Computed values

compound  space group  functional  remark  formation energy referenced to the Fm-3m phases of TiAg<sub>2</sub>Al and TiNi<sub>2</sub>Al [meV/atom]
intermetallic Ti<sub>4</sub>Ni<sub>7</sub>AgAl<sub>4</sub>  P-43m  HSE  doubtful  31.38